Computed values

According to r2SCAN+D4, the (0001) surface of Hf4AsN4Br2 (P63/mmc, no. 194) has a work function of 5.73 eV.